Computed values

r2SCAN gives orthorhombic AlPt5Li2 (space group Immm) a cell volume per atom of 14.1 Å³ per atom.
r2SCAN predicts that triclinic TaHf2C (space group P-1) has an E_form of -0.53 eV atom⁻¹.
r2SCAN gives tetragonal Mn8Si (space group I4/mmm) an E_form of -0.07 eV atom⁻¹.
r2SCAN predicts that the (10-11) surface of rhombohedral TiKS2 (space group R-3m) has a surface energy per unit area of 0.29 J m-2.
r2SCAN gives orthorhombic Ta2InN2 (space group Amm2) an E_form of -0.52 eV atom⁻¹.
PET-OMat, harmonic, on a structure that the potential relaxed and DFT didn't predicts that tetragonal Ca3Sb (space group P4/nmm) has a wavenumber of the lowest-lying q = 0 optical phonon computed with an ML potential (negative for an unstable mode) of 6 cm-1, a maximum phonon frequency at Γ from a machine-learned interatomic potential (no NAC) of 222 cm-1, a minimum phonon frequency over cell-doubling q-points with a machine-learned interatomic potential (negative values denote imaginary frequencies) of -60 cm-1, a wavenumber of the largest imaginary mode from a machine-learned force field (written as negative, 0 if absent) of -60 cm-1 and a highest phonon wavenumber calculated with a machine-learning force field of 239 cm-1.
r²SCAN+U gives trigonal InNiBaO4 (space group P31c) an E_form of -1.92 eV atom⁻¹.
r2SCAN gives Sc4InN5 (space group P3m1) an E_form of -1.69 eV atom⁻¹.
r2SCAN gives AgTiVO5 (space group P-1) an E_form of -2.38 eV atom⁻¹.
In experiments on Ni3Zr (P63/mmc), the density is 8.3 g/cm³. BEEF-vdW gives D019 Ni3Zr a mass per unit volume of 8.28 g/cc and a density of states at the Fermi level of 0.38 per eV per atom.
r²SCAN+U+rVV10 predicts that monoclinic ZrFeF7 (space group C2/m) has a mass per unit volume of 4.10 g/cc and an energy above the lowest-energy combination of other phases of 14 meV/atom.
r2SCAN gives tetragonal PtCo2Mo (space group I-4m2) a rigidity modulus of 110 GPa and a Young's modulus of elasticity of 284 GPa.